Formula	Space group	System	Method	Remark	Result
hydroxylated α-cristobalite SiO2(101) (single silanols, 4.9 OH/nm²)	-	band of the Si-O stretch of OH bonded to Si (mixed with the bend of OH bonded to Si; motion of the slab's own bonds; the lower in wavenumber of 2 such; 2 modes per cell) at the reacting site before the step O-MoCl4* + H2O → O-MoCl3(OH)* + HCl (earlier: MoCl5 binds at O-H and loses Cl as HCl), A_cell = 1.6 nm²	r²SCAN+rVV10	such values missed their lab check in r2SCAN+rVV10	intensity-weighted average harmonic wavenumber 906 1/cm; harmonic frequency ω of the deuterated analog (D for H) 885 1/cm
diamond cubic Si	Fd-3m	O–As complex (O_i–As_Si), charge +1, Cs symmetry, local vibrational mode: the 2nd highest of 2, mostly of atoms other than the defect's O	HSE06 at r²SCAN's lattice	-	harmonic mode frequency ω (64-site supercell, Brillouin zone sampled at one point) 645 1/cm